Computed values

Task: estimate the r2SCAN-L result for a neutral Cu-on-Al antisite in ScCu2Al (space group Fm-3m) (32-atom cell, from the pure elements) (remark: doubtful: it includes the strain energy of another functional's geometry).
Answer: formation energy 1.28 eV

Task: estimate the HSE06 result for the BaSr2Fe2O6 (101) surface (space group I4/mmm) (film thickness 11.3 Å) (remark: not the ground state).
Answer: magnetic moment 0.91 μB per atom

Task: estimate the r²SCAN result for Ta3Cr (space group P4/mmm).
Answer: density of states within about 0.4 eV of the Fermi level 1.119 states/eV per atom

Q: What does r²SCAN give for a Cd-on-Al substitution (Cd(Al)) (next to 8 Al, 2 Sc and 2 Ti) in ScTiAl6 (space group P4/mmm) (1 in every 24 substituted)?
A: The density of states within about 0.4 eV of the Fermi level is 0.368 states/eV per atom.

Task: estimate the r²SCAN result for diindium selenide (space group Cmcm).
Answer: density of states within about 0.2 eV of the Fermi level 0.221 states/eV per atom

Task: estimate the r²SCAN result for the (010) surface of ScNbO4 (space group C2/c) (15.7 Å film) (remark: doubtful: the cells may differ in a second way, such as a distortion that only some of them made, so their differences needn't come from the stated change).
Answer: electron affinity 3.38 eV

Q: What does HISS give for a (0001) film of Rh2Ni3 (about 10 Å thick ({111} on the underlying cubic axes), with Cu for the outermost Ni)?
A: The work function is 4.86 eV.

Task: estimate the r2SCAN+D3(BJ) result for Hf5S6Se2Te2 (space group Cm).
Answer: lattice constant a 22.74 Å, lattice constant b 3.723 Å and lattice constant c 9.191 Å

Q: What does HSE06 give for a (110) slab of MgLaNiAl (ca. 8 Å thick, in the ordered crystal's own setting, outermost Al sites occupied by In)?
A: The work function is 4.05 eV.

Task: estimate the r2SCAN+D3(BJ) result for CaS2C2O6F6 (space group R-3).
Answer: electron effective mass 0.86 electron masses

Q: What does MACE-MPA-0 (machine-learned potential) give for an As-on-N substitution (As(N)) (site 1 of 2) in Ta4CN3 (space group P-6m2) (1 in every 12 substituted)?
A: The substitution energy is 4.58 eV.

Task: estimate the LDA result for CsLiCuAgBr4 (space group C2) (remark: doubtful: it includes the strain energy of another functional's geometry).
Answer: formation energy -1.12 eV per atom

Task: estimate the PBEsol result for the (010) surface of Hg2InSe (space group C2/m) (10.2 Å film).
Answer: electron affinity 4.46 eV

Task: estimate the PBEsol result for a (110) film of Sc2RuSn (about 9 Å thick (on the ordered crystal's own axes), with Rh for the outermost Ru).
Answer: mean distance to the nearest neighbour 2.768 Å, height between the outermost atoms 7.123 Å and distance from a replaced site to the nearest atom of the rest of the film 2.569 Å

Task: estimate the MACE-MPA-0 (machine-learned potential) result for a neutral vacant Ag site (Va(Ag)) in K2NaAg3C6N6 (space group P-31m) (36 atoms per supercell, pure elements as reference).
Answer: formation energy 0.68 eV

Task: estimate the r²SCAN result for HfFeIr2Co2Ga2 (space group P-4m2).
Answer: density of states within about 0.4 eV of the Fermi level 0.457 states/eV per atom, spin polarisation near the Fermi level 4.42 % and largest spin moment on one atom 3.047 μB